Within r2SCAN, α-GaF3 is found to have a volumetric mass density of 4.56 g/cc, an E_compound − E_competing phases of -1028 meV atom⁻¹ and an E_coh per atom of 4.27 eV atom⁻¹. Experiment gives it a density of 4.47 g/cm³ (rhombohedral) and a cohesive energy of 4.35 eV per atom (heats of formation).
Within r2SCAN+rVV10, Be2PoTe [R3m] is found to have a volumetric mass density of 6.22 g/cc, an E_compound − E_competing phases of 6 meV atom⁻¹ and an E_coh per atom of 3.46 eV atom⁻¹.